First-principles data

| formula | space group | case | theory | remark | result |
|---|---|---|---|---|---|
| AgZn2GaO4 | I-42m | Ga vacancy (VGa) | r2SCAN with HSE06 band edges | further charges may be stable | unpaired electrons (charge -1) 2 |
| CuAl3As2Se2 | P-4m2 | Se on As's site | DD-RSH-CAM | further charges may be stable | transition level above valence band (+1/-1) 2.33 eV; transition level below conduction band (+1/-1) 0.10 eV |
| LiCuO | I4/mmm | Mn on Li's site, in the growth that favours it most | r2SCAN with HSE06 band edges | - | formation energy with Fermi level in mid gap 3.14 eV |
| Mo0.25W0.75O3 | P21/c | random alloy | DFT-r2SCAN | - | mixing energy 2.6 meV/atom; interaction parameter 0.054 eV per shared site; density 6.51 g/cm³; volume above Vegard's law -0.2 % |
| Ca3Pd2 | R-3 | (10-10) surface plane, Ca2Pd-terminated, with Pd beneath | DFT-r2SCAN | - | outer atoms move out from slab middle (Ca) -0.10 Å; outer atoms move out from slab middle (Pd) -0.54 Å |
| rhombohedral Ca3SiO5 | R3m | Li on Ca's site, site 9b at 0.18 0.82 0.55 | r2SCAN with HSE06 band edges | further charges may be stable; The perfect crystal gains by a distortion that a defect or a carrier set off in another calculation, so it is probably unstable at 0 K, and these numbers are for the undistorted form | zero phonon line (electron capture at charge 0) 3.39 eV; relaxation energy (electron capture at charge 0) 1.22 eV; mean phonon energy (electron capture at charge 0) 56 meV; lower bound on the Huang Rhys factor (electron capture at charge 0) 21.8; classical barrier to nonradiative capture (electron capture at charge 0) 0.96 eV; emission peak if radiative (electron capture at charge 0) 2.17 eV |
| Ba3Te2O9 | P63/mmc | C on the O site (CO), Wyckoff site 6h, x = 0.86, y = 0.71, z = 0.25 | r2SCAN with HSE06 band edges | - | zero phonon line (hole capture at charge +1) 3.26 eV; relaxation energy (hole capture at charge +1) 1.60 eV; mean phonon energy (hole capture at charge +1) 43 meV; lower bound on the Huang Rhys factor (hole capture at charge +1) 37.4; classical barrier to nonradiative capture (hole capture at charge +1) 0.44 eV; emission peak if radiative (hole capture at charge +1) 1.67 eV |
| gahnite (zinc aluminate) | - | (100) surface plane, terminated by half a plane of Zn, with 2 O beneath | DFT-r2SCAN | - | filled surface states above valence top 0.44 eV; empty surface states below conduction bottom 0.71 eV; tensile surface stress averaged over directions 1.0 N/m |
| tantala (Ta2O5) | Cm | Ti on the Ta site (TiTa), on the 2a site, fractional coordinates 0.48, 0, 0.45 | r2SCAN with HSE06 band edges | - | unpaired electrons (charge +1) 0.00; unpaired electrons (charge 0) 1; unpaired electrons (charge -1) 0.00; unpaired electrons (charge -2) 1 |
| fluorite-type calcium fluoride | - | interstitial P diffusion, -1 charge state | DFT-r2SCAN | - | migration barrier (within the (1 1 1) plane) 0.11 eV; upper bound on the migration barrier (in all three dimensions) 0.39 eV |
| Sc2Pt4GaAl | P-3m1 | (10-10) surface, ending in ScPt2 over ScPt2 and, on the other side, ending in GaAl over ScPt2 | DFT-r2SCAN | - | mean surface energy 1.68 J/m²; mean tensile surface stress averaged over directions 0.5 N/m |
| BaC2 | C2/c | (31-1) surface, ending in BaC2 over BaC2 | DFT-r2SCAN | - | computed gap at face 1.86 eV |